Simulation summary

We ran MACE-MPA-0 (machine-learned potential) on Zr3Si3N8 (space group C2, monoclinic) and found that its bulk elastic modulus is 141 GPa.